First-principles data

- Mo$_{2}$RuCu (space group #99), point defect $\mathrm{Pb_{Mo}}$ (next to 2 Cu, 8 Mo and 4 Ru), site fraction 1/16: GGA-PBEsol cell length a 3.170 Å, unit-cell parameter c 5.639 Å, average nearest-neighbor distance at the 14-coordinate dopant site 2.917 Å, relative change in volume per atom 1.463 %
- TaPd$_{2}$ (space group #71), point defect $\mathrm{Au_{Pd}}$, site fraction 1/18: r²SCAN cell length a 2.871 Å, b-axis lattice constant 3.864 Å, unit-cell parameter c 8.440 Å, average nearest-neighbor distance at the 12-coordinate dopant site 2.824 Å, relative change in volume per atom 0.476 %
- ZrV$_{2}$B$_{2}$ (space group #139), point defect $\mathrm{Ta_{V}}$, site fraction 1/10: r²SCAN cell length a 3.442 Å, unit-cell parameter c 10.02 Å, average nearest-neighbor distance at the 8-coordinate dopant site 2.454 Å, relative change in volume per atom 1.998 %
- davemaoite (calcium metasilicate) (space group #221), point defect $\mathrm{Be_{Si}}$, site fraction 1/7: r²SCAN cell length a 3.582 Å, average nearest-neighbor distance at the 6-coordinate dopant site 1.857 Å, relative change in volume per atom 0.954 %
- LaScPt2Ge2 (space group P-3m1): r²SCAN cell length a 4.384 Å, unit-cell parameter c 7.171 Å, density ρ 10.01 g/cm3, avg. NN distance r$_{NN}$ 2.717 Å, shortest interatomic distance 2.533 Å
- D019 Ti$_{3}$Sn (space group #194), point defect $\mathrm{Cd_{Sn}}$, site fraction 1/6: r²SCAN cell length a 5.887 Å, unit-cell parameter c 4.755 Å, average nearest-neighbor distance at the 12-coordinate dopant site 2.941 Å, relative change in volume per atom -0.080 %
- YCuAs2 (space group C2/m), Al substituting for As (4-fold site), 1 in 16: r²SCAN (remark: doubtful: the cells may differ in a second way, such as a distortion that only some of them made, so their differences needn't come from the stated change) cell length a 5.567 Å, b-axis lattice constant 5.572 Å
- Al$_{7}$SiP$_{6}$As$_{2}$ (space group #44), middle dopant–dopant configuration: r²SCAN cell length a 7.828 Å, b-axis lattice constant 7.836 Å, unit-cell parameter c 21.70 Å, minimum distance between the two silicon atoms 5.363 Å
- Nb$_{3}$S$_{4}$ (space group #176), point defect $\mathrm{Ru_{Nb}}$, site fraction 1/12: r²SCAN cell length a 9.647 Å, unit-cell parameter c 3.383 Å, average nearest-neighbor distance at the 8-coordinate dopant site 2.583 Å, relative change in volume per atom -0.245 %
- CoCu$_{6}$Al (space group #47), point defect $\mathrm{Fe_{Co}}$, site fraction 1/4: r²SCAN cell length a 3.616 Å, b-axis lattice constant 3.635 Å, unit-cell parameter c 7.179 Å, average nearest-neighbor distance at the 12-coordinate dopant site 2.551 Å, relative change in volume per atom 0.302 %
- La$_{2}$Ni$_{3}$IrSn$_{4}$ (space group #21), point defect $\mathrm{Al_{Sn}}$ (site 2 of 3), site fraction 1/12: GGA-PBEsol cell length a 6.230 Å, b-axis lattice constant 6.230 Å, unit-cell parameter c 10.29 Å, average nearest-neighbor distance at the 4-coordinate dopant site 2.478 Å, relative change in volume per atom -1.066 %
- Ga3Al5As8 (space group Pm), Cd substituting for Al (site 2 of 5), 1 in 10: r²SCAN cell length a 8.075 Å, b-axis lattice constant 4.001 Å, unit-cell parameter c 11.45 Å, average nearest-neighbor distance at the 4-coordinate dopant site 2.606 Å, relative change in volume per atom 1.226 %
- Rb$_{2}$MgCl$_{2}$I$_{2}$ (space group #139), point defect $\mathrm{Se_{I}}$, site fraction 1/10: r²SCAN cell length a 5.135 Å, unit-cell parameter c 18.00 Å, mean distance between the dopant and the closest atom 2.647 Å, relative change in volume per atom -0.653 %
- InGa4P2Sb3 (space group Cm), Si substituting for Ga (next to 1 P and 3 Sb), 1 in 12: r²SCAN cell length a 7.193 Å, b-axis lattice constant 21.23 Å, unit-cell parameter c 4.228 Å, average nearest-neighbor distance at the 4-coordinate dopant site 2.527 Å, relative change in volume per atom -0.182 %
- ScIn2AlN4 (space group R3m): r²SCAN cell length a 3.167 Å, unit-cell parameter c 31.00 Å, density ρ 6.615 g/cm3, avg. NN distance r$_{NN}$ 2.214 Å, shortest interatomic distance 2.130 Å
- TiNiP (space group Pnma), Pt substituting for Ni, 1 in 8: r²SCAN cell length a 6.081 Å, b-axis lattice constant 3.579 Å, unit-cell parameter c 6.940 Å, average nearest-neighbor distance at the 4-coordinate dopant site 2.396 Å, relative change in volume per atom 2.258 %
- CuHgSeBr (space group Pmma), Cd substituting for Hg (site 2 of 2), 1 in 8: r²SCAN cell length a 10.06 Å, b-axis lattice constant 4.281 Å, unit-cell parameter c 9.702 Å, average nearest-neighbor distance at the 2-coordinate dopant site 2.597 Å, relative change in volume per atom -0.186 %
- Mg$_{2}$LaZn$_{3}$ (space group #191), point defect $\mathrm{Ni_{Zn}}$, site fraction 1/18: r²SCAN cell length a 5.611 Å, unit-cell parameter c 4.448 Å, average nearest-neighbor distance at the 8-coordinate dopant site 2.658 Å, relative change in volume per atom -0.823 %
- FrNaTe (space group #129): HSE cell length a 5.365 Å, unit-cell parameter c 8.735 Å, density ρ 4.935 g/cm3, avg. NN distance r$_{NN}$ 3.458 Å, mean separation ⟨d⟩ between sodium and its 4 closest neighbors 3.182 Å
- zinc germanate (space group #141), point defect $\mathrm{Bi_{Ge}}$, site fraction 1/4: r²SCAN cell length a 6.003 Å, unit-cell parameter c 8.512 Å, average nearest-neighbor distance at the 4-coordinate dopant site 2.106 Å, relative change in volume per atom 5.532 %
- delta′-niobium nitride, point defect $\mathrm{F_{N}}$, 25% F-doped: r²SCAN cell length a 2.945 Å, unit-cell parameter c 6.140 Å, average nearest-neighbor distance at the 6-coordinate dopant site 2.539 Å, relative change in volume per atom 8.178 %
- tetradymite-type Sb2SeTe2 (space group R-3m), Lu substituting for Sb, 1 in 14: HSE06+D3 cell length a 4.178 Å, unit-cell parameter c 30.42 Å, average nearest-neighbor distance at the 6-coordinate dopant site 2.927 Å, relative change in volume per atom 0.582 %
- magnesium boron nitride (space group #123), point defect $\mathrm{Ag_{Mg}}$ (4-fold site), site fraction 1/24: r²SCAN cell length a 3.090 Å, unit-cell parameter c 7.881 Å, average nearest-neighbor distance at the 4-coordinate dopant site 2.244 Å, relative change in volume per atom 0.803 %
- Mg$_{6}$Ir$_{2}$Rh (space group #164): r²SCAN cell length a 4.488 Å, unit-cell parameter c 8.423 Å, density ρ 7.156 g/cm3, avg. NN distance r$_{NN}$ 2.628 Å, shortest interatomic distance 2.505 Å
- ZrNi$_{2}$Si$_{2}$ (space group #129): r²SCAN cell length a 3.817 Å, unit-cell parameter c 9.265 Å
- Mg4AlTaO8 (space group F-43m): r²SCAN cell length a 8.362 Å
- AuAl (space group #162): r²SCAN cell length a 7.394 Å, unit-cell parameter c 4.782 Å
- SbSe$_{2}$ (space group #2): r²SCAN+D3(BJ) cell length a 4.027 Å, b-axis lattice constant 5.978 Å, unit-cell parameter c 7.933 Å, density ρ 5.481 g/cm3, avg. NN distance r$_{NN}$ 2.514 Å, mean separation ⟨d⟩ between antimony and its 5 closest neighbors 2.820 Å
- Ta$_{4}$GaAlC$_{2}$ (space group #187), point defect $\mathrm{N_{C}}$, site fraction 1/8: r²SCAN cell length a 3.086 Å, unit-cell parameter c 13.76 Å, average nearest-neighbor distance at the 6-coordinate dopant site 2.175 Å, relative change in volume per atom -0.308 %
- Ti5Sn3 (space group P63/mcm), As substituting for Sn, 16.7% As: r²SCAN cell length a 7.972 Å, unit-cell parameter c 5.387 Å, average nearest-neighbor distance at the 11-coordinate dopant site 2.828 Å, relative change in volume per atom -2.786 %
- Cs$_{2}$NaLiTe$_{2}$ (space group #115), point defect $\mathrm{I_{Te}}$, site fraction 1/8: r²SCAN cell length a 5.255 Å, unit-cell parameter c 8.466 Å, average nearest-neighbor distance at the 4-coordinate dopant site 3.393 Å, relative change in volume per atom 1.541 %
- MgNb2Ir3 (space group P4/mmm): r²SCAN cell length a 2.955 Å, unit-cell parameter c 10.74 Å